Simulation summary

Compound; Space group; Method; Bulk modulus [GPa]
Ti3GaC; Cmcm, #63; r2SCAN; 157
spinel Tm2CdS4; -; r2SCAN; 72